DFT results

We ran DFT-PBEsol on Ni3AuN (Pm-3m) and found that its formation energy per atom is -0.11 eV atom⁻¹.